DFT results

crystal  symmetry  case  measured  functional  Poisson's ratio (Hill average)  longitudinal speed of sound in a polycrystal [km/s]  transverse speed of sound in a polycrystal [km/s]  elastic Debye temperature [K]
Mo  Im-3m  -  Poisson's ratio = 0.3 (bcc, 298 K), longitudinal speed of sound = 6.451 km/s (298 K, quasi-isotropic), transverse speed of sound = 3350 m/s (bcc), Debye temperature = 450 K (low-temperature value)  DFT (PBEsol)  0.306  6.570  3.476  465.4
3C-SiC  -  uniaxial strain ∥ [110]: -1.6%  SiC (P63mc): transverse speed of sound = 7.64 km/s (ceramic, pressureless sintered Enhanced Hexoloy, residual porosity, density 3.156 g/cm3, ultrasonic); unstrained SiC (3C, F-43m): Debye temperature = 1200 K; unstrained SiC (cubic, F-43m): longitudinal speed of sound = 11.2 km/s; unstrained SiC (β, F-43m): Poisson's ratio = 0.17  DFT (PBEsol)  0.179  12.18  7.617  1151